DFT results

FrLu3F10 (space group P3m1); r²SCAN; ΔE(VB1–VB2) 0.00 eV
monoclinic magnesium titanium oxide (MgTi14O25) (space group C2/c); r²SCAN+U shifted to the HSE06 gap; refractive index in the long-wavelength limit 2.45; electronic part of the relative permittivity (εel) 6.03; index of refraction n for 589 nm light 2.01; static electronic birefringence 0.164; birefringence at 589 nm 0.557; direct optical absorption onset E_onset at 1 μm⁻¹ 1.16 eV
orthorhombic Ba4Pt3Cu intermetallic (space group Pmm2); r²SCAN; mean Ba Bader volume 28.7 Å3; mean Pt Bader volume 33.5 Å3; mean Cu Bader volume 26.4 Å3
orthorhombic ScMg2Au2 intermetallic (space group Pmmn); r²SCAN; R at λ = 450 nm 53 %; R at λ = 550 nm 60 %; R at λ = 633 nm 61 %; R at λ = 650 nm 61 %